Relaxed structures from a DFT study of the reaction SiCl4* → SiCl3* + Cl* on Ru/Si-terminated CsCl-type RuSi(110) precovered with 12.3 F per nm²

They can include metastable forms and reference structures, such as a clean host or a free molecule. Learned potentials proposed many of the starting structures, and made any amorphous part.

A slab (F12Ru32Si32), relaxed in rev-vdW-DF2 with the first 32 atoms held:
76
Lattice="10.1525 0 0 -3.3842 9.5719 0 0 0 25" pbc="T T F"
Ru 0.846 1.196 6
Si 3.384 1.196 6
Ru 5.922 1.196 6
Si 8.46 1.196 6
Si 0 3.59 6
Ru 2.538 3.59 6
Si 5.076 3.59 6
Ru 7.614 3.59 6
Ru -0.846 5.982 6
Si 1.692 5.982 6
Ru 4.23 5.982 6
Si 6.768 5.982 6
Si -1.692 8.375 6
Ru 0.846 8.375 6
Si 3.384 8.375 6
Ru 5.922 8.375 6
Si 0 0 8.072
Ru 2.538 0 8.072
Si 5.076 0 8.072
Ru 7.614 0 8.072
Ru -0.846 2.393 8.072
Si 1.692 2.393 8.072
Ru 4.23 2.393 8.072
Si 6.768 2.393 8.072
Si -1.692 4.786 8.072
Ru 0.846 4.786 8.072
Si 3.384 4.786 8.072
Ru 5.922 4.786 8.072
Ru -2.538 7.179 8.072
Si 0 7.179 8.072
Ru 2.538 7.179 8.072
Si 5.076 7.179 8.072
Ru 0.835 1.199 9.998
Ru 2.526 3.574 10.018
Ru 7.58 3.58 10.04
Ru -0.821 5.972 10.031
Ru 4.225 5.973 10.017
Ru 5.906 8.336 9.997
Ru 0.825 8.367 10.009
Ru 5.876 1.161 10.09
Si 1.724 5.985 10.111
Si 6.818 5.969 10.129
Si 3.371 8.392 10.132
Si 3.364 1.222 10.152
Si -1.711 8.398 10.182
Si 8.474 1.271 10.253
Si -0.035 3.589 10.323
Si 5.043 3.616 10.351
Ru 2.449 7.228 12.02
Ru 7.574 7.165 12.048
Ru 2.557 0.023 12.057
Ru 0.909 4.894 12.114
Ru 5.88 4.999 12.079
Si 4.968 7.237 12.063
Ru 4.415 9.546 12.133
Ru 4.18 2.439 12.191
Si 5.345 0.011 12.337
Ru -0.583 2.184 12.257
Si -0.111 7.147 12.496
Si 1.813 2.368 12.678
Si -3.239 9.377 12.788
Si -0.802 4.282 13.534
F 7.768 4.754 13.604
F 4.687 0.295 13.85
F 2.587 5.052 13.908
Si 3.907 4.034 13.975
F -0.227 7.32 14.131
Si 7.494 1.072 14.215
F 1.668 2.312 14.317
F 6.426 2.296 14.278
F 5.051 5.199 14.276
F -3.12 9.174 14.4
F 8.855 1.939 14.614
F -0.427 4.395 15.075
F 3.853 3.366 15.414
F 7.231 0.206 15.523
